Simulation summary

Cd$_{3}$ZnSn$_{2}$O$_{8}$ (space group Pm), neutral V$_{\mathrm{O}}$ defect (site 3 of 8), 28-atom cell, chemical potentials of the pure elements
functional: DFT (PBEsol)
ΔE$_{f}$: 3.44 eV

ZnAl4O7 (space group C2/c), neutral Zn-on-Al antisite (site 2 of 2), 48-atom cell
functional: DFT (PBEsol)
remark: doubtful: the cell isn't fully relaxed
computed widest band gap in the vicinity of the Fermi level: 3.506 eV
computed occupied-unoccupied gap: 0.000 eV

BaAl$_{2}$S$_{4}$ (space group P4/nbm), (100)-oriented surface, 7.7 Å thick
functional: hybrid DFT (HSE06)
VBM depth below vacuum: 7.02 eV

Zn$_{5}$HgSe$_{6}$ (space group P1)
functional: PET-OMat-S+D3(BJ) (machine-learned potential)
θ$_{D}$^el: 249.6 K